YCu26 (space group Fm-3m) / r2SCAN, harmonic / lowest Γ-point optical phonon frequency (r2SCAN, negative if imaginary): 68 cm-1 / r2SCAN frequency of the highest-lying Γ phonon before the LO-TO correction: 252 cm-1 / lowest phonon frequency at cell-doubling wave vectors from r2SCAN (negative values denote imaginary modes): 49 cm-1 / frequency of the most unstable phonon mode from r2SCAN (negative, or 0 if all modes are stable): 0 cm-1 / highest frequency in the r²SCAN phonon dispersion: 280 cm-1 / avg. phonon freq. (DFT, r2SCAN): 160 cm-1